First-principles data

dried a-SiO2 substrate with strained Si exposed at the surface and free OH at 1.4 groups/nm², (dimethylamino)trimethylsilane adsorbed, lateral cell area 1.45 nm², under 10 Pa of gas by transition-state theory on ωB97M-V//r2SCAN+rVV10 (remark: not checked against measurements; one patch of a glass that a learned potential made; the slab has a lower form) => log10 of the equilibrium fractional coverage by the intact molecule at 250 °C, ignoring reactions 0.0
bare Ru(0001), (diethylamino)trimethylsilane adsorbed, 1.01 nm² cell, gas at 10 Pa by transition-state theory on rev-vdW-DF2//r2SCAN+rVV10 (remark: this method missed its lab check on desorption) => log10 of the equilibrium fractional coverage by the intact molecule at 250 °C, ignoring reactions -5.4
amorphous Si3N4 with 4.3×10¹⁴ cm⁻² NH2 and 4.3×10¹⁴ cm⁻² NH, bis(tert-butylimido)bis(dimethylamido)molybdenum adsorbed, lateral cell area 2.33 nm², under 10 Pa of gas by transition-state theory on optB88-vdW//r2SCAN+rVV10 (remark: not checked against measurements; one patch of a glass that a learned potential made; the slab has a lower form) => log10 of the equilibrium fractional coverage by the intact molecule at 250 °C, ignoring reactions -3.4
amorphous Al2O3 with 7.2 OH per nm², tricarbonyl(2,3-dimethylbutadiene)ruthenium adsorbed, 1.11 nm² cell, gas at 10 Pa by transition-state theory on r2SCAN+rVV10 (remark: not checked against measurements; one patch of a glass that a learned potential made; the slab has a lower form) => log10 of the equilibrium fractional coverage by the intact molecule at 250 °C, ignoring reactions -5.7
clean Mo(110), HfCl4 adsorbed on a full inhibitor layer of (dimethylamino)trimethylsilane (bound by SiMe3(NMe2) → SiC5H14N* + ½ H2; 2.0 per nm²), lateral cell area 1.54 nm², under 10 Pa of gas by transition-state theory on r2SCAN+rVV10 (remark: not checked against measurements; it binds more strongly between the inhibitors; with estimated vibrations) => log10 of the equilibrium fractional coverage by the intact molecule at 250 °C, ignoring reactions -9.0
a-HfO2 (6.7 OH/nm²), butyl(dimethylamino)dimethylsilane adsorbed, lateral cell area 1.19 nm², under 10 Pa of gas by transition-state theory on r2SCAN+rVV10 (remark: not checked against measurements; crowded by its periodic images; one patch of a glass that a learned potential made) => log10 of the equilibrium fractional coverage by the intact molecule at 250 °C, ignoring reactions -3.8
clean W(110), MoCl5 adsorbed on a full inhibitor layer of hexanethiol (bound by HexSH → C6H13S* + ½ H2; 6.1 per nm²), less one molecule per cell,, lateral cell area 1.48 nm², under 10 Pa of gas by transition-state theory on r2SCAN+rVV10 (remark: not checked against measurements; each molecule is taken to wait as the bound ion; it binds more strongly between the inhibitors; the adsorbed precursor is ionized, so this holds only at about one per cell; the reference layer relaxed to a lower form; with estimated vibrations) => log10 of the equilibrium fractional coverage by the intact molecule at 400 °C, ignoring reactions -0.5
clean Cu(111), butanoic acid adsorbed, lateral cell area 0.88 nm², under 10 Pa of gas by transition-state theory on rev-vdW-DF2//r2SCAN+rVV10 (remark: this method missed its lab check on desorption) => log10 of the equilibrium fractional coverage by the intact molecule at 250 °C, ignoring reactions -7.5
a-TiO2 (4.1 OH/nm²), H2 adsorbed on a full inhibitor layer of acetylacetone (enol) (bound by Hacac + OH* → C5H7O2* + H2O; 2.0 per nm²), lateral cell area 1.46 nm², under 10 Pa of gas by transition-state theory on rev-vdW-DF2//r2SCAN+rVV10 (remark: r2SCAN+rVV10 missed its lab check on layers' densities and losses; one patch of a glass that a learned potential made) => log10 of the equilibrium fractional coverage by the intact molecule at 250 °C, ignoring reactions -7.9
native cobalt oxide, modelled as wurtzite CoO(0001) with 5.7 bridging OH/nm², bis(ethylcyclopentadienyl)ruthenium adsorbed on a full inhibitor layer of acetic acid (bound by AcOH + OH* → C2H3O2* + H2O; 5.7 per nm²), lateral cell area 1.40 nm², under 10 Pa of gas by transition-state theory on r2SCAN+rVV10 (remark: not checked against measurements; with estimated vibrations) => log10 of the equilibrium fractional coverage by the intact molecule at 250 °C, ignoring reactions -9.0
TiN(100) (clean surface), tricarbonyl(trimethylenemethane)ruthenium adsorbed on a full inhibitor layer of hexanethiol (bound by HexSH → C6H13S* + ½ H2; 5.6 per nm²), lateral cell area 1.78 nm², under 10 Pa of gas by transition-state theory on rev-vdW-DF2//r2SCAN+rVV10 (remark: not checked against measurements; its electronic state is in doubt; with estimated vibrations) => log10 of the equilibrium fractional coverage by the intact molecule at 250 °C, ignoring reactions -12.1
H-capped silicon (100)-(2×1) surface, one H on each atom of the dimers, HfCl4 adsorbed, lateral cell area 1.18 nm², under 10 Pa of gas by transition-state theory on rev-vdW-DF2//r2SCAN+rVV10 (remark: not checked against measurements) => log10 of the equilibrium fractional coverage by the intact molecule at 250 °C, ignoring reactions -9.1